ordered W0.625Mo0.375 (1 1 0) [P4/mmm], 8.9 Å slab | r2SCAN (remark: doubtful) | density of states within about 0.2 eV of the Fermi level: 0.765 states/eV per atom
MgAu14Cu [P4/mmm], zinc-on-gold substitution (site 4 of 5), 1 in every 28 substituted | r2SCAN | lattice constant a: 5.788 Å | lattice constant c: 8.129 Å | mean distance from the doped site to its 12 nearest neighbours: 2.822 Å | change in volume per atom: -0.622 %
Ba2Ag3ZnAl4 [P-4m2], neutral aluminum vacancy (site 1 of 3), 30-atom cell, chemical potentials of the pure elements | r2SCAN+SOC (remark: doubtful: it includes the strain energy of another functional's geometry) | defect formation energy: 0.89 eV
Sr3IrO6 [R-3] | HSE06 (remark: not the ground state) | calculated widest gap near the Fermi level: 1.980 eV
Hg2Zn2S3Se (0 1 0) [Cm], 4.0 Å slab | HSE06 | mean distance to the nearest neighbour: 2.329 Å | distance between the film's outermost nuclei: 2.626 Å | shortest distance between two atoms: 2.258 Å
Hf4IrAs (1 0 1) [P4/mcc], 8.4 Å slab | PBEsol | surface energy: 1.96 J/m2
Ba3Sr2In4 [P-3m1], (10-11) surface, 13.8 Å film | HSE06 (remark: doubtful: it includes the strain energy of another functional's geometry) | surface energy: 0.48 J/m2
Cu4SiGeS6 [P1] | PBEsol | mean electron mass: 0.15 m_e
L12-ordered CoPt3 | SCAN+rVV10 (remark: doubtful: it includes the strain energy of another functional's geometry) | energy of formation: -0.12 eV/atom
Mn2Hf3S8 [C2/m] | HSE06 | largest spin moment on one atom: 4.498 μB
Sc6Zn4CdSi [Cmmm] | r2SCAN | density: 4.939 g/cm³ | mean distance to the nearest neighbour: 2.828 Å | lattice constant a: 4.713 Å | lattice constant b: 14.24 Å | lattice constant c: 6.730 Å | mean distance from Zn to its 8 nearest neighbours: 2.898 Å
Ag4In4Te7Se [P1] | PBEsol | energy of formation: -0.20 eV/atom
Hf5C4N (1 0 0) [C2/m], 18.7 Å slab | BEEF-vdW | work function: 4.32 eV
ordered ZrSe1.75S0.25 [R3m] | PBEsol | shear modulus (Hill average): 24.40 GPa | Young's modulus (Hill average): 60.53 GPa | energy of mixing from ZrS2 and ZrSe2 in the Fd-3m structure: -0.103 meV/atom | Poisson's ratio (Hill average): 0.240 | longitudinal speed of sound in a polycrystal: 3.659 km/s | transverse speed of sound in a polycrystal: 2.139 km/s
BaCaMgZn [F-43m], neutral zinc vacancy, calculated in a cell of 32 atoms | SOGGA | density of states within about 0.4 eV of the Fermi level: 0.840 states/eV per atom
InGa2P2Sb [Cm], neutral phosphorus vacancy (next to 3 Ga and 1 In), 36-atom cell, chemical potentials of the pure elements | LDA (remark: doubtful: it includes the strain energy of another functional's geometry) | defect formation energy: 2.77 eV